crystal  symmetry  case  theory  remark  result
PbGe5  C2/m, monoclinic  -1.5% uniaxial strain along [100]  PET-MAD-S 1.6 (machine-learned potential)  -  strain energy per atom 1.343 meV per atom; uniaxial stress (+ tensile, − compressive) -1.103 GPa
NaAgCl2  P4/mmm  -  GGA-PBEsol  -  conduction-band effective mass 0.29 m_0
AlB5N6  P-62m, hexagonal  +3% uniaxial strain along [1-100]  GW (G0W0@PBE)  -  calculated direct band gap 5.288 eV
SnGeSi8  R3m, rhombohedral  -  GGA-PBEsol  -  ΔE_f 0.08 eV atom⁻¹
SnZr2WTe8  P3m1  -  LDA  doubtful: it includes the strain energy of another functional's geometry  ΔE_f -0.38 eV atom⁻¹
Ta2O5  Pbam, orthorhombic  -  GGA-PBEsol  -  conduction-band effective mass 0.69 m_0
LiPb  Pmmn, orthorhombic  -  GGA-PBEsol  -  density of states within about 0.4 eV of the Fermi energy 0.371 states/eV per atom
MgZn3F8  Immm, orthorhombic  -  PET-MAD-S 1.6+D3(BJ) (machine-learned potential)  -  ΔE_f -2.93 eV atom⁻¹
Cu2MnGaSe4  I-4, tetragonal  +0.8% biaxial strain in the (001) plane  GGA-PBE  -  magnetic moment per atom 0.50 Bohr magnetons per atom
CdSb4Te7  P-3m1, trigonal  -  r2SCAN+rVV10  doubtful: the gap is so narrow that the bands may be inverted  conduction-band effective mass 0.16 m_0
CaAu2Cd  Fm-3m, cubic  -  GGA-PBEsol  -  bulk modulus 78 GPa
Bi2SSeTe  -  isolated sheet  PBE+D3(BJ)  doubtful  E_vac − E_VBM 5.89 eV
PdNi2GeSi2  P4mm, tetragonal  at 4 GPa  r²SCAN  -  density of states within about 0.4 eV of the Fermi energy 0.270 states/eV per atom
Fe4GaAlB4  Cmmm, orthorhombic  spins alternating (001) planes  GGA-PBE  -  density of states within about 0.2 eV of the Fermi energy 0.564 states/eV per atom; largest local magnetic moment (spin contribution) 1.409 Bohr magnetons; energy relative to the ferromagnetically initialized state 42.97 meV per Fe atom
TiSiC2  P3m1  -  r²SCAN  -  lowest Γ-point phonon frequency excluding acoustic modes (imaginary reported as negative) 95.83 cm^-1
WTe2  -  isolated sheet  HSE06@PBE  -  E_vac − E_CBM 3.25 eV